Simulation summary

Calculations on a Ga atom (neighbours O at 1.82, 1.84, 1.88 and 1.89 Å; nearest metal Zn at 3.05 Å; 2.28 Å from the defect) at interstitial H (charge +1; as a hydroxyl; nearest metals Ga at 2.3 Å, Zn at 2.6 Å, Ga at 2.7 Å, Zn at 2.9 Å and Zn at 3.1 Å) in amorphous Ga-Zn-O with Ga:Zn = 1:5 with LAK ΔSCF on r²SCAN geometries (remark: not checked against measurements; a learned potential made the glass; without the cell's charged background, about 0.2 eV higher per unit of positive charge) yield a gallium 2p core-level binding energy minus its mean value in the film without defects of 0.04 eV.

With r²SCAN ΔSCF on HSE06 geometries, we obtain for a Ga atom (bonded to 1 H at 1.56 Å and 3 N at 1.97 to 1.99 Å; 0.8 Å into the GaN from the interface at the Ga face (0001) of GaN) in a stack of HfO2/GaN(0001) interface (remark: atoms' shifts narrowly missed their lab check; one small model of the interface) a Ga 2p chemical shift from the average binding energy in the bulk-like region of the GaN of -0.18 eV.

Calculations on a Ga atom (neighbours O at 1.81, 1.81 and 1.85 Å; H at 1.65 Å; nearest metal In at 2.95 Å; 1.65 Å from the defect) at an O vacancy holding one H (charge -1; as H on metal; the missing O was bonded to 2 In and 1 Ga; nearest metals Ga at 1.9 Å, In at 2.0 Å, In at 3.1 Å, Zn at 3.1 Å and In at 3.8 Å) in low-density amorphous InGaZnO4 (4.75 g/cm³) with r²SCAN ΔSCF (remark: not checked against measurements; a learned potential made the glass; it may ionize in a larger cell; metals trap two of the electrons, and in HSE06 such forms are almost never as stable as charge +1; without the cell's charged background, about 0.2 eV higher per unit of positive charge) yield a gallium 2p core-level binding energy minus its mean value in the film without defects of 0.20 eV.

With r²SCAN ΔSCF, we obtain for a Ga atom (neighbours O at 1.81, 1.82, 1.85 and 1.91 Å; nearest metal Ga at 3.17 Å; 2.41 Å from the defect) at interstitial H (charge +1; as a hydroxyl; nearest metals Ga at 2.3 Å, Ga at 2.4 Å, Ga at 2.5 Å, In at 3.1 Å and In at 3.2 Å) in amorphous In-Ga-O with In:Ga = 1:5 (remark: not checked against measurements; a learned potential made the glass; without the cell's charged background, about 0.2 eV higher per unit of positive charge) a gallium 2p core-level binding energy minus its mean value in the film without defects of -0.01 eV.

With r²SCAN ΔSCF on HSE06 geometries, we obtain for a Ga atom (bonded to 3 As at 2.38 to 2.45 Å; 3.1 Å from the defect's centre; 3.1 Å into the In0.5Ga0.5As from the interface) at an As vacancy (charge +1; 4.8 Å into the In0.5Ga0.5As from the interface) in a stack of Al2O3/In0.5Ga0.5As(001) stack (cation-terminated substrate) (remark: atoms' shifts narrowly missed their lab check; one small model of the interface; the alloy is an ordered stand-in) a Ga 2p core-level shift (CLS) from the mean binding energy inside the In0.5Ga0.5As in the absence of the defect of 0.58 eV.

With HSE06 ΔSCF on r²SCAN geometries, we obtain for a Ga atom (neighbours O at 1.82, 1.86 and 1.93 Å; H at 1.55 Å; nearest metal Ga at 3.20 Å; 1.55 Å from the defect) at an O vacancy holding one H (charge -1; as H on metal; the missing O was bonded to 2 Ga and 1 Zn; nearest metals Zn at 1.2 Å, Ga at 1.8 Å, Ga at 2.2 Å, Zn at 3.1 Å and Zn at 3.6 Å) in non-crystalline In–Ga–Zn oxide with [In]:[Ga]:[Zn] = 1:3:2 (remark: not checked against measurements; a learned potential made the glass; metals trap two of the electrons, and in HSE06 such forms are almost never as stable as charge +1; includes a lasting rearrangement of the glass; without the cell's charged background, about 0.2 eV higher per unit of positive charge) a gallium 2p core-level binding energy minus its mean value in the film without defects of -0.43 eV.

Calculations on a Ga atom (neighbours O at 1.83, 1.87, 1.88, 1.98 and 2.22 Å; nearest metal Ga at 3.09 Å) in amorphous In-Ga-O with In:Ga = 1:1 (undefected host, quenched structure no. 2) with LAK ΔSCF on r²SCAN geometries (remark: not checked against measurements; a learned potential made the glass) yield a gallium 2p core-level binding energy minus its mean value in the film without defects of -0.13 eV.

With r²SCAN ΔSCF, we obtain for a Ga atom (neighbours O at 1.89, 1.90, 1.91, 1.96 and 2.12 Å; nearest metal Zn at 2.83 Å) in amorphous Ga-Zn oxide (Ga:Zn = 1:2) (defect-free, quenched sample 1) (remark: not checked against measurements; a learned potential made the glass) a gallium 2p core-level binding energy minus its mean value in the film without defects of 0.12 eV.

Calculations on a Ga atom (bonded to 4 O at 1.79 to 1.89 Å; 2.5 Å from the defect's centre; 0.7 Å into the amorphous In3GaZn2O8 from the interface) at an O vacancy with added H (charge +3; 2.2 Å into the amorphous In3GaZn2O8 from the interface) in a stack of a-Al2O3/a-In3GaZn2O8 stack with HSE06 ΔSCF (remark: atoms' shifts narrowly missed their lab check; one small model of the interface; includes a wider rearrangement of the stack; atoms move off their sites; the passivant doesn't stay bonded at the defect) yield a Ga 2p core-level shift relative to the same atom in the defect-free structure of 0.80 eV.

Calculations on a Ga atom (with a share of the trapped electrons; neighbours O at 1.87, 1.91 and 1.93 Å; nearest metal In at 2.68 Å; 1.56 Å from the defect) at an O vacancy holding one H (charge -1; as H on metal; the missing O was bonded to 3 In and 1 Ga; nearest metals Ga at 1.6 Å, In at 1.7 Å, In at 2.3 Å, In at 2.5 Å and Ga at 3.7 Å) in non-crystalline In–Ga–Zn oxide with [In]:[Ga]:[Zn] = 3:2:1 with HSE06 ΔSCF on r²SCAN geometries (remark: not checked against measurements; a learned potential made the glass; it may ionize in a larger cell; metals trap two of the electrons, and in HSE06 such forms are almost never as stable as charge +1; without the cell's charged background, about 0.2 eV higher per unit of positive charge) yield a gallium 2p core-level binding energy minus its mean value in the film without defects of -0.95 eV.

With HSE06 ΔSCF on r²SCAN geometries, we obtain for a Ga atom (with a share of the trapped electrons; neighbours O at 1.94, 1.95, 1.97 and 2.19 Å; nearest metal In at 2.81 Å; 1.69 Å from the defect) at an O vacancy holding one H (charge -1; as H on metal; the missing O was bonded to 3 In and 1 Zn; nearest metals Ga at 1.7 Å, In at 1.7 Å, In at 2.5 Å, In at 2.9 Å and Zn at 3.2 Å) in non-crystalline In–Ga–Zn oxide with [In]:[Ga]:[Zn] = 4:1:1 (remark: not checked against measurements; a learned potential made the glass; metals trap two of the electrons, and in HSE06 such forms are almost never as stable as charge +1; without the cell's charged background, about 0.2 eV higher per unit of positive charge) a gallium 2p core-level binding energy minus its mean value in the film without defects of -0.44 eV.

Calculations on a Ga atom (bonded to 1 H at 1.54 Å and 3 O at 1.87 to 1.92 Å; bonded to the added H; 2.2 Å into the amorphous SiO2 from the interface at the N face (000-1) of GaN) at interstitial H (charge -1; 3.7 Å into the amorphous SiO2 from the interface at the N face (000-1) of GaN) in a stack of polar-oriented GaN with SiO2 overlayers with r²SCAN ΔSCF on HSE06 geometries (remark: atoms' shifts narrowly missed their lab check; one small model of the interface; includes this model's interface dipole; not converged with the cell's size) yield a Ga 2p core-level shift (CLS) from the mean binding energy inside the GaN in the absence of the defect of -0.65 eV.